Computed values

When Sb substituting for Se in SrSeO3 (Pnma) (25% Sb) is calculated with LDA, the computed energy of the lowest unoccupied state relative to the highest occupied state is 0.000 eV.
When a neutral Al vacancy (site 1 of 4) in Mo3Cu4Al4 (Cm) (33-atom cell) is calculated with PBEsol, the average DOS within approximately ±0.4 eV of the Fermi level is 0.574 states/eV per atom.
We ran BEEF-vdW on an Al-on-Mn substitution (Al$_{\mathrm{Mn}}$) in Heusler Co$_{2}$GaMn (1 out of 8) and found that its substitution energy is -0.57 eV.
We ran HSE06+D3(BJ) on an isolated sheet of HfSe$_{8}$V$_{2}$Zr (C2/m) (2L) (remark: doubtful: this k-mesh is coarse for a metal) and found that its vacuum work function is 6.09 eV.
We ran HSE06 on CdCu$_{2}$S$_{2}$SiTe$_{2}$ (Fmm2) and found that its computed E$_{g}$^dir is 1.297 eV.
When a neutral Y vacancy defect (Vac$_{\mathrm{Y}}$) (next to 4 Ca and 8 Y) in CaMgY$_{2}$ (P4mm) (periodic cell with 32 atoms) is calculated with PBEsol, the average DOS within approximately ±0.4 eV of the Fermi level is 1.302 states/eV per atom.
We ran r2SCAN on W substituting for Sc (site 2 of 2) in Sc4C2Bi (R-3m) (25% W) and found that its lattice parameter a is 3.360 angstrom, its c-axis length is 37.36 angstrom, its mean dopant-site bond length (CN = 3) is 2.134 angstrom and its ΔV/V (per-atom volumes) is -6.353 %.
When the (100) surface plane of BaGa$_{3}$Pt (I4mm) (6.7-Å-thick slab) is calculated with r2SCAN, the vacuum work function is 3.49 eV.